| Formula | Space group | Case | Method | Result |
|---|---|---|---|---|
| RuPtO4 | P21/c, #14 | neutral B_{i} center, 24-atom cell | OFR2 | density of states within about 0.4 eV of the Fermi level 0.399 states/eV per atom |
| ordered Ga0.8Al0.2As0.2Sb0.8 | R3m, #160 | Pb_{Al} center, 1 in 4 | DFT-LDA | density of states within about 0.4 eV of the Fermi level 0.108 states/eV per atom |
| CrCoNi2S4 | P-42m, #111 | - | DFT (PBEsol) | density of states within about 0.4 eV of the Fermi level 0.735 states/eV per atom; spin polarisation near the Fermi level -8.83 %; largest spin moment on one atom 1.064 μB; energy of mixing from CrNi3S4 and CrCo3S4 in the P-43m structure -0.147 meV/atom |
| VZrS2Se2 | P-3m1, #164 | As_{Se} center, 12.5% As | r2SCAN+D3(BJ) | density of states within about 0.4 eV of the Fermi level 0.353 states/eV per atom; spin polarisation near the Fermi level 60.72 %; net spin moment of the cell 3.635 μB; largest spin moment on one atom 1.388 μB |